According to HSE06, monoclinic CdPbSrO2Br2 [Cm] (at the lattice parameters of BaPbCdO2Br2) has a computed lowest direct bandgap of 3.921 eV.
According to HSE06, HgZnS2 [Pmn21] has a computed lowest direct bandgap of 1.475 eV.
At the HSE06 level, trigonal MgS [P3m1] shows a computed lowest direct bandgap of 4.530 eV.
At the RS-DDH level, rhombohedral SrGeF6 [R-3m] shows a computed lowest direct bandgap of 11.26 eV.